crystal, symmetry, system, functional, work function [eV]
AuCa2Pd(0 1 0) surface, P21/m, slab thickness = 4.5 Å, HSE06 hybrid DFT, 3.15